DFT results

| Formula | System | Functional | Remark | s-orbital spin population in the atom's PAW sphere [electrons] |
|---|---|---|---|---|
| low-density amorphous InGaZnO4 (4.75 g/cm³) | H atom (neighbours In at 1.76 Å (which has 3 O), In at 2.37 Å (4 O); nearest O at 2.40 and 2.79 Å) at an O vacancy holding one H (charge 0; as H on metal; the missing O was bonded to 3 In; nearest metals In at 2.2 Å, In at 2.3 Å, In at 2.4 Å, Zn at 3.2 Å and In at 3.7 Å) | HSE06 on r²SCAN geometries | a learned potential made the glass; it may ionize in a larger cell; this form is never the stable one in HSE06 | 0.003 |